Computed values

crystal	case	theory	remark	result
bare TiN(100)	reaction [C4H10O3P]* + Mo(PhEt)2 → [C4H10O3P]Mo(PhEt)* + PhEt (Mo(PhEt)2 = bis(ethylbenzene)molybdenum) at a full inhibitor layer of butylphosphonic acid (bound by BuPO3H2 → PC4H10O3* + ½ H2; 5.6 per nm²), less one molecule per cell,, 1.78 nm² cell	rev-vdW-DF2//r²SCAN+rVV10	not checked against measurements; from a constrained structure, not a true saddle; its electronic state is in doubt	transition-state energy (relative to the separated reactants) 5.30 eV; activation barrier (from the adsorbed state) 5.80 eV
a-Si3N4 with an areal density of 4.3 per nm² for NH2 and 4.3 per nm² for NH	reaction N-H* + Mo(MeCp)(CO)2(NO) → N-Mo(CO)2(NO)* + MeCpH (Mo(MeCp)(CO)2(NO) = dicarbonyl(methylcyclopentadienyl)(nitrosyl)molybdenum) at a full inhibitor layer of acetic acid (bound by AcOH + NH2* → C2H3O2* + NH3; 4.3 per nm²), 1.16 nm² cell	HSE06-D3(BJ)//r²SCAN+rVV10	not checked against measurements; its edge-sharing tetrahedra may be unusually reactive; one patch of a glass that a learned potential made; the slab has a lower form	transition-state energy (relative to the separated reactants) 2.10 eV; activation barrier (from the adsorbed state) 2.98 eV; shift of the transition-state energy by the inhibitor (inhibited less uninhibited surface, each at its best site) 1.62 eV; reaction energy (from the separated reactants to the adsorbed products) 0.46 eV; reaction energy (from the separated reactants to the separated products) 1.21 eV
hydroxylated wurtzite ZnO(0001), with 5.6 bridging OH per nm²	reaction O-H* + Hf(NMe2)4 → O-Hf(NMe2)3* + HNMe2 (Hf(NMe2)4 = tetrakis(dimethylamido)hafnium), 1.08 nm² cell	HSE06-D3(BJ)//r²SCAN+rVV10	r2SCAN+rVV10 missed its lab check on barriers; crowded by its periodic images; the polar slab has an unscreened field	transition-state energy (relative to the separated reactants) -3.07 eV
amorphous InGaZnO4 with 6.9 OH per nm²	reaction Ru(tmm)(CO)3 → Ru(tmm)(CO)2* + CO (Ru(tmm)(CO)3 = tricarbonyl(trimethylenemethane)ruthenium) at a full inhibitor layer of (dimethylamino)trimethylsilane (bound by SiMe3(NMe2) + H* → SiC3H9* + C2H7N; 3.4 per nm²), less one molecule per cell,, 1.16 nm² cell	HSE06-D3(BJ)//r²SCAN+rVV10	not checked against measurements; from a constrained structure, not a true saddle; one patch of a glass that a learned potential made; the slab has a lower form	transition-state energy (relative to the separated reactants) 1.88 eV; activation barrier (from the adsorbed state) 2.49 eV; shift of the transition-state energy by the inhibitor (inhibited less uninhibited surface, each at its best site) 1.16 eV
OH-terminated amorphous SiO2 (4.1 OH nm⁻²)	reaction O-H* + InCp → O-In* + CpH (InCp = (cyclopentadienyl)indium) at a full inhibitor layer of (dimethylamino)trimethylsilane (bound by SiMe3(NMe2) + H* → SiC3H9* + C2H7N; 2.8 per nm²), less one molecule per cell,, 1.45 nm² cell	rev-vdW-DF2//r²SCAN+rVV10	not checked against measurements; one patch of a glass that a learned potential made; the slab has a lower form	transition-state energy (relative to the separated reactants) 0.32 eV; activation barrier (from the adsorbed state) 0.86 eV; shift of the transition-state energy by the inhibitor (inhibited less uninhibited surface, each at its best site) 0.29 eV; reaction energy (from the separated reactants to the adsorbed products) -0.25 eV; reaction energy (from the separated reactants to the separated products) 0.25 eV
clean (0001) facet of Ru	reaction Ru(tmm)(CO)3 → C7H5O3Ru* + H* (by C-H scission; Ru(tmm)(CO)3 = tricarbonyl(trimethylenemethane)ruthenium) at a full inhibitor layer of benzaldehyde (bound by benzaldehyde → C7H5O* + ½ H2; 2.5 per nm²), 1.57 nm² cell	rev-vdW-DF2//r²SCAN+rVV10	not checked against measurements; the inhibitors move aside, over an unknown barrier	transition-state energy (relative to the separated reactants) 1.57 eV; activation barrier (from the adsorbed state) 2.18 eV; shift of the transition-state energy by the inhibitor (inhibited less uninhibited surface, each at its best site) 4.60 eV; reaction energy (from the separated reactants to the adsorbed products) 0.96 eV
OH-terminated amorphous Al2O3 (7.2 OH nm⁻²)	reaction Mo(cht)(CO)3 → Mo(cht)(CO)2* + CO (Mo(cht)(CO)3 = tricarbonyl(cycloheptatriene)molybdenum) at a full inhibitor layer of butylphosphonic acid (bound by BuPO3H2 + OH* → PC4H10O3* + H2O; 5.4 per nm²), 1.11 nm² cell	HSE06-D3(BJ)//r²SCAN+rVV10	not checked against measurements; from a constrained structure, not a true saddle; one patch of a glass that a learned potential made; the reference layer relaxed to a lower form; the slab has a lower form	transition-state energy (relative to the separated reactants) 13.11 eV; activation barrier (from the adsorbed state) 13.82 eV; shift of the transition-state energy by the inhibitor (inhibited less uninhibited surface, each at its best site) 12.84 eV
bare W(110)	reaction Hf(OtBu)4 → Hf(OtBu)3* + OtBu* (Hf(OtBu)4 = tetrakis(tert-butoxo)hafnium) at a full inhibitor layer of ethanol (bound by EtOH → C2H5O* + ½ H2; 6.7 per nm²), less one molecule per cell,, 1.48 nm² cell	optB88-vdW//r²SCAN+rVV10	not checked against measurements; a higher saddle may lie on the way; an inhibitor lifts off the surface, over an unknown barrier; from a constrained structure, not a true saddle; includes a rearrangement of the surface; the inhibitors move aside, over an unknown barrier; the reference layer relaxed to a lower form	transition-state energy (relative to the separated reactants) 0.87 eV; activation barrier (from the adsorbed state) 2.07 eV; shift of the transition-state energy by the inhibitor (inhibited less uninhibited surface, each at its best site) 3.30 eV
Hf2Si2O5N2 with an amorphous structure	reaction Si-O + H2O → Si-OH + H-O of one molecule with one Si-O bond, at one 1.59 Å bond picked as typical, with the attacked Si bonded to 3 O and 1 N, and the leaving O to 2 Si at an angle of 171° to the bond	r²SCAN+rVV10	barely checked against measurements; a learned potential made the glass; other bonds change too; probably about 0.2 eV too low, to judge by coupled cluster on molecules; the search is unsure in glasses with a metal; the highest of 2 saddles; the attacked bond doesn't fully break; a higher saddle may lie on the way	transition-state energy (relative to the free gas and the empty glass) 0.98 eV
OH-terminated amorphous HfO2 (6.7 OH nm⁻²)	reaction O-[C6H15Si]* + HfCp(NMe2)3 → O-Hf(C5H5)(NMe2)2* + [C6H15Si]NMe2 (HfCp(NMe2)3 = (cyclopentadienyl)tris(dimethylamido)hafnium) at a full inhibitor layer of butyl(dimethylamino)dimethylsilane (bound by SiMe2(nBu)(NMe2) + H* → SiC6H15* + C2H7N; 2.5 per nm²), 1.19 nm² cell	rev-vdW-DF2//r²SCAN+rVV10	not checked against measurements; from a constrained structure, not a true saddle; one patch of a glass that a learned potential made	transition-state energy (relative to the separated reactants) 3.79 eV; activation barrier (from the adsorbed state) 4.49 eV
amorphous Ta2O5 with 4.7 OH per nm²	reaction O-H* + MoCl5 → O-MoCl4* + HCl at a full inhibitor layer of bis(dimethylamino)dimethylsilane (bound by SiMe2(NMe2)2 + H* → SiC4H12N* + C2H7N; 3.1 per nm²), less one molecule per cell,, 1.27 nm² cell	optB88-vdW//r²SCAN+rVV10	not checked against measurements; an unconfirmed saddle; one patch of a glass that a learned potential made; other bonds change too; the slab has a lower form	transition-state energy (relative to the separated reactants) -0.79 eV; shift of the transition-state energy by the inhibitor (inhibited less uninhibited surface, each at its best site) 1.32 eV
bare WC(0001), ending in W	reaction [C6H5N]H* + Ru(EtCp)2 → [C6H5N]Ru(EtCp)* + EtCpH (Ru(EtCp)2 = bis(ethylcyclopentadienyl)ruthenium) at a full inhibitor layer of aniline (bound by aniline → C6H6N* + ½ H2; 3.4 per nm²), 0.88 nm² cell	rev-vdW-DF2//r²SCAN+rVV10	not checked against measurements	transition-state energy (relative to the separated reactants) 1.13 eV; reaction energy (from the separated reactants to the adsorbed products) 0.47 eV; reaction energy (from the separated reactants to the separated products) 1.90 eV
clean (111) facet of Cu	reaction HfCp(NMe2)3 → C11H22HfN3* + H* (by C-H scission; HfCp(NMe2)3 = (cyclopentadienyl)tris(dimethylamido)hafnium) at a full inhibitor layer of trichloro(propyl)silane (bound by Si(nPr)Cl3 → SiC3H7Cl2* + Cl*; 2.0 per nm²), 1.48 nm² cell	optB88-vdW//r²SCAN+rVV10	not checked against measurements; the inhibitors move aside, over an unknown barrier	transition-state energy (relative to the separated reactants) -0.29 eV; activation barrier (from the adsorbed state) 0.77 eV; shift of the transition-state energy by the inhibitor (inhibited less uninhibited surface, each at its best site) 0.24 eV
porous low-k organosilicate glass (SiCOH) with two methyl groups per three Si atoms (simulated as Si27C18O45H54)	reaction Si-O + H2 → Si-H + H-O of one molecule with one Si-O bond, at one 1.61 Å bond picked as typical, with the attacked Si bonded to 4 O, and the leaving O to 2 Si at an angle of 143° to the bond	r²SCAN on r²SCAN+rVV10 geometries	barely checked against measurements; the glass is a bond-switching model; probably about 0.2 eV too low, to judge by coupled cluster on molecules	transition-state energy (relative to the free gas and the empty glass) 2.76 eV; activation barrier (from the molecule's lowest state beside the bond) 2.78 eV
amorphous Si4O5N2	reaction Si-N + NH3 → Si-NH2 + H-N of one molecule with one Si-N bond, at one 1.76 Å bond picked as typical, with the attacked Si bonded to 3 O and 1 N, and the leaving N to 3 Si at angles of 111° and 119° to the bond	PBE0-D3(BJ) on r²SCAN+rVV10 geometries	barely checked against measurements; a learned potential made the glass; probably about 0.2 eV too low, to judge by coupled cluster on molecules; a higher saddle may lie on the way	transition-state energy (relative to the free gas and the empty glass) 2.49 eV; activation barrier (from the molecule's lowest state beside the bond) 2.53 eV
H-capped silicon (100)-(2×1) surface, one H on each atom of the dimers	reaction Si-H* + MoOCl4 → Si-(MoOCl4·H)*, 1.18 nm² cell	r²SCAN+rVV10	this method missed its lab check on barriers	transition-state energy (relative to the separated reactants) -0.08 eV